Computed values

compound, symmetry, case, theory, remark, result
isolated Fe⁰–Mo⁰ atom pair, -, "state: lowest found, energy reference: free atoms", scalar-relativistic Hartree-Fock, not checked against measurements, interaction energy (2 Å apart) 3.362 eV
decomposition of chemisorbed or physisorbed CH3C(CH2)NH2 to surface-bound CH3C(CH2)NH and H on Ni/Si-terminated NiSi(111), -, -, harmonic transition-state theory on optB88-vdW//rev-vdW-DF2, the same calculation in rev-vdW-DF2 missed its lab check on barriers, "log10 of the forward rate constant in s⁻¹ (200 °C) 1.7; log10 of the forward rate constant in s⁻¹ (300 °C) 3.7; log10 of the forward rate constant in s⁻¹ (400 °C) 5.2; log10 of the backward rate constant in s⁻¹ (300 °C, per site at unit coverages) -1.5; log10 of the reaction probability per collision from the gas (300 °C) 0.0"
"aqueous Si(OH)2F-OSi(OH)3 + HCl reaction (Si–O cleavage, SiO2 cluster model)", -, "3 extra explicit H2O, [preassociated etchant] = 1 M, associative alternative to the lowest-energy path found", LC-ωPBE-D3(BJ)/SMD//B3LYP-D4, this method missed its lab check, Gibbs energy barrier at 25 °C (largest rise from the reactants or any minimum reached first) 89.4 kJ/mol
"gallium zinc oxide (amorphous, 1 Ga per 5 Zn)", -, "H atom (neighbours Ga at 1.60 Å (which has 4 O), Zn at 1.77 Å (4 O); nearest O at 2.61 and 2.72 Å) at an O vacancy holding one H (charge -1; as H on metal; the missing O was bonded to 2 Ga and 1 Zn; nearest metals Ga at 1.7 Å, Zn at 1.8 Å, Ga at 2.5 Å, Zn at 3.1 Å and Zn at 3.3 Å)", HSE06 on r2SCAN geometries, "such values missed their lab check, which had only other elements; a learned potential made the glass; metals trap two of the electrons, and in HSE06 such forms are almost never as stable as charge +1", quadrupole coupling C_Q of ²H 0.098 MHz; field-gradient asymmetry η 0.02
(-111)-oriented monoclinic HfO2 after surface hydroxylation (2.3 × 10¹⁴ terminal and 2.3 × 10¹⁴ bridging OH groups/cm²), -, "Hf atom (in H2HfO2; bonded to 2 O, and to 2 O of the surface) of the adsorbed product of the step O-H* + O-Hf(OH)3* → (O)2Hf(OH)2* + H2O (earlier: HfCl4 binds at O-H and loses Cl as HCl, then H2O replaces the grafted group's Cl with OH, releasing HCl (three times)), at a coverage of 0.76/nm²", PBEsol ΔSCF on r2SCAN+rVV10 geometries, "its lab check passed, but had no case like this; its calibration, in a metal, may not carry over; the product may have lower forms; less sure for a transition metal in a compound", "core-level Hf 4f7/2 binding energy (from the vacuum level of the adsorbate-free surface, calibrated to one measured line) 21.28 eV"
reaction Mo(CH2CHCH2)Cp(CO)2* → MoCp(CO)2* + CH2CHCH2* on Mo(110) precovered with 1.7 CH2CHCH2 per nm², -, simulation cell of 1.75 nm² in the surface plane, rev-vdW-DF2, -, Mo-C distance in the transition state (breaking bond) 2.94 Å; magnitude of the transition state's imaginary frequency (rigid slab) 84 cm-1; net Bader charge on the adsorbate in the transition state -2.58 e; zero-point correction to the forward barrier -0.02 eV
decomposition SiN(CH3)2* ⟶ N(CH3)2* + Si* over Si-terminated TaSi2(10-12), -, -, RPBE//rev-vdW-DF2, -, activation barrier from the adsorbed reactant 0.96 eV
adlayer of tmm on Ru(10-15), -, "1.35 nm² cell, tmm: trimethylenemethane", rev-vdW-DF2, -, work function (3.7 per nm²) 4.03 eV; mean Bader charge per adsorbate (3.7 per nm²) -0.50 e
originally bare MgO(100) in which 5.7 O per nm² were replaced by 2 F apiece, -, "reaction O(surface) + 2 HF(g) → 2 F(surface) + H2O(g), lateral cell area of 1.41 nm²", r2SCAN+rVV10, "not checked against measurements; a rebuilt layer, which a real surface needn't reach", mean reaction energy (from zero up to this coverage) -2.40 eV; mean reaction energy (from 2.8 per nm² up to this coverage) -2.61 eV
OH-terminated α-cristobalite SiO2(101) bearing 4.9 single Si–OH groups per square nanometer, -, "F atom (bonded to Ge; accepting an H bond from O; one of 3 alike) of intact adsorbed GeF4, at a coverage of 0.61/nm²", r2SCAN on r2SCAN+rVV10 geometries, "at best metastable, as a reacted form is lower", "Bader charge of F (ground state) -0.71 e; Bader charge of F (with the core hole, counting its charge) 0.03 e; adsorbate's gain of Bader electrons with the core hole (which overstates the charge transfer) 0.11; range of the initial-state F 1s shifts over the like atoms (highest less lowest) 0.34 eV"
"H-covered pseudomorphic Si0.75Ge0.25(001)-2×1 with the in-plane lattice of Si, film strain −1.0%", -, "reaction SiCl2(g) + H* → SiHCl2* (insertion in a surface bond) at a surface Si atom, 2.36 nm² slab cell", transition-state theory on ωB97M-V//r2SCAN+rVV10, not checked against measurements; one random arrangement of the alloy, "log10 of the rate of crossing the barrier in s⁻¹ (from the gas at 1 Torr, per free site, 400 °C) -1.3; log10 of the rate of crossing the barrier in s⁻¹ (from the gas at 1 Torr, per free site, 600 °C) -0.6; log10 of the rate of crossing the barrier in s⁻¹ (from the gas at 1 Torr, per free site, 800 °C) -0.2; log10 of the rate of crossing the barrier in s⁻¹ (from the gas at 1 Torr, per free site, 1000 °C) 0.2; log10 of the rate constant of crossing the barrier in s⁻¹ (from the adsorbed state, 400 °C) 6.1; log10 of the rate constant of crossing the barrier in s⁻¹ (from the adsorbed state, 600 °C) 7.5"
isolated Cu⁰–Bi⁰ atom pair, -, "state: lowest found, energy reference: free atoms", scalar-relativistic r2SCAN, "not checked against measurements; lacks spin-orbit coupling, which matters here", interaction energy (1.1 Å apart) 125.9 eV; interaction energy (1.2 Å apart) 78.96 eV; interaction energy (1.3 Å apart) 49.92 eV; interaction energy (1.4 Å apart) 31.21 eV; interaction energy (1.5 Å apart) 19.18 eV; interaction energy (1.6 Å apart) 11.41 eV
gas-phase ion-pair formation e⁻ + InCl2(OMe) → InCl2⁻ + OCH3⁺ (rearranged) + e⁻, -, -, PBE0-D3(BJ)//ωB97X-D3(BJ), not checked against measurements, thermochemical threshold energy at 0 K 6.80 eV
the reaction SiCl4* → SiCl3* + Cl* on Ni-terminated δ-Ni2Si(100) (axes b < a < c), -, -, rev-vdW-DF2, the saddle is mainly another motion than the bond's breaking, Si-Cl distance in the transition state (breaking bond) 2.08 Å; magnitude of the transition state's imaginary frequency (rigid slab) 87 cm-1; net Bader charge on the adsorbate in the transition state -0.12 e; zero-point correction to the forward barrier -0.02 eV
a shorted capacitor of tetragonal (P4mm) KNbO3 (001) between Pd(001) electrodes, -, "16 cation planes thick, ending in NbO2 below and KO above, fcc Pd strained to fit the film, abrupt single-domain model, polarized toward the top interface", TASK on r2SCAN+rVV10 geometries, "the same calculation in HSE06 missed its lab check; carriers spilled into the film in r2SCAN+rVV10, so barriers and fields reflect a pinned band edge, not the interface", electron barrier (interface that the polarization points away from) 0.12 eV; electron barrier (interface that the polarization points toward) 0.70 eV; hole barrier (interface that the polarization points away from) 2.32 eV; hole barrier (interface that the polarization points toward) 1.75 eV
an O vacancy with added N near the interface of amorphous Al2O3 on bixbyite In2O3(001), -, 0.1 Å into the amorphous Al2O3 from interface 1, HSE06 hybrid DFT, one site in one model; shallow levels aren't counted; includes a wider rearrangement of the stack, stable charge with the Fermi level at the VBM of bixbyite In2O3 3 e; stable charge with the Fermi level at the CBM of bixbyite In2O3 -1 e
gallium mononitride, -, "W-for-Ga substitution (W_Ga), spin-polarized, total moment 1 μB at charge state +2 and 2 μB at charge state +1", DD-r2SCAN, such values missed their lab check, vertical emission energy if radiative (electron capture at charge +2) 1.01 eV; vertical photoionization energy (electron release from charge +1) 2.32 eV; vertical emission energy if radiative (hole capture at charge +1) 1.37 eV; vertical photoionization energy (hole release from charge +2) 2.68 eV
a-InGaZnO4 (cooling rate 3 K/ps), -, "In atom (bonded to 5 O and 1 H; to 6 O without the defect; 1.89 Å from the defect) at an O vacancy holding one H (charge +1; as H on metal; the missing O was bonded to 2 In, 1 Ga and 1 Zn; nearest metals In at 2.1 Å, Zn at 2.2 Å, Ga at 2.2 Å, In at 2.8 Å and Ga at 3.3 Å)", r2SCAN meta-GGA, "not checked against measurements; a learned potential made the glass; includes a lasting rearrangement of the glass; without the cell's charged background, about 0.2 eV higher per unit of positive charge; with the core hole its sign may differ", initial-state In 1s binding-energy shift (relative to its element's mean in the defect-free film) -0.15 eV; initial-state In 1s binding-energy shift (relative to the same atom without the defect) -0.09 eV
CdI2-type hafnium(IV) sulfide, -, Na in an interstitial position (Na_i), r2SCAN+rVV10, -, Bader charge of the Na atom (defect charge +1) 0.84 e
rutile-structured TiO2 with 2 aluminum substituted for titanium and 1 missing oxygen atom per 8 formula units, -, "most stable candidate in the search, (101) layer of P1 symmetry locked in plane to the IrO2 lattice, rutile prototype axes", DFT (PBEsol), not checked against measurements; undoped rutile TiO2 comes out much too soft; includes local shifts around the defects, mean polar displacement of Ti along a 0.043 Å; mean polar displacement of Ti along b 0.039 Å; mean polar displacement of Ti along c 0.046 Å; ionic polarization from formal charges 13.3 μC/cm²
Br_ad on the N/Ti-terminated (100) facet of TiN, -, -, r2SCAN+rVV10//rev-vdW-DF2, the same calculation in rev-vdW-DF2 missed its lab check on binding energies, harmonic free energy of adsorption at 10 Pa (200 °C) -2.79 eV; harmonic free energy of adsorption at 10 Pa (300 °C) -2.60 eV; harmonic free energy of adsorption at 10 Pa (400 °C) -2.40 eV
isolated Na⁰–Ca⁰ atom pair, -, "lowest-lying state found, unrestricted orbitals", scalar-relativistic r2SCAN, -, expectation value of S² (1.5 Å apart) 0.87; expectation value of S² (1.6 Å apart) 0.87; expectation value of S² (1.8 Å apart) 0.89; expectation value of S² (2 Å apart) 0.91; expectation value of S² (2.2 Å apart) 0.93; expectation value of S² (2.4 Å apart) 0.94
elemental silicon, Fd-3m, "(111) cleavage through a layer of interstitial H, hydrogen sheet concentration 15.61/nm², equivalent to 2 in each primitive planar cell, neutral supercell, split at an interlayer distance of 2.36 Å", r2SCAN meta-GGA, the guests by themselves already part the crystal; on a k-mesh that may miss the band edges, theoretical band gap (at a rigid opening of 2.2 Å) 1.05 eV
an isolated pair of neutral S and Cd atoms, -, "lowest electronic state found, positive if the Cd end is positive", scalar-relativistic r2SCAN, -, dipole moment (0.25 Å apart) -1.23 D; dipole moment (0.3 Å apart) -0.17 D; dipole moment (0.35 Å apart) -1.79 D; dipole moment (0.4 Å apart) -2.26 D; dipole moment (0.45 Å apart) -2.47 D; dipole moment (0.5 Å apart) -0.96 D